With r2SCAN+rVV10, we obtain for CsLaZnTe3 (Cmcm) a field gradient Vzz (Cs) of 1.77 ×10²¹ V/m², a field gradient's asymmetry (Cs) of 0.89, a quadrupole coupling size (Cs) of 0.147 MHz, a highest NQR line (Cs) of 0.029 MHz, a field gradient Vzz (La) of 3.47 ×10²¹ V/m² and a field gradient's asymmetry (La) of 0.09.
Calculations on In2Sn3F8 (C2/c) with r2SCAN+rVV10 yield a field gradient Vzz (In) of -8.58 ×10²¹ V/m², a field gradient's asymmetry (In) of 0.18, a quadrupole coupling size (In) of 160 MHz and a highest NQR line (In) of 26.6 MHz.
With r2SCAN, we obtain for Eu2ScNbO7 (Imma) a field gradient Vzz (Sc) of 5.24 ×10²¹ V/m², a field gradient's asymmetry (Sc) of 0.34, a quadrupole coupling size (Sc) of 27.9 MHz, a highest NQR line (Sc) of 5.90 MHz, a field gradient Vzz (Nb) of 12.8 ×10²¹ V/m² and a field gradient's asymmetry (Nb) of 0.33.
Calculations on La5Ru2Bi (I4/mcm) with r2SCAN yield a field gradient Vzz (Ru) of -7.32 ×10²¹ V/m², a field gradient's asymmetry (Ru) of 0.50, a quadrupole coupling size (Ru) of 81.4 MHz, a highest NQR line (Ru) of 23.4 MHz, a field gradient Vzz (Bi) of -10.4 ×10²¹ V/m² and a field gradient's asymmetry (Bi) of 0.00.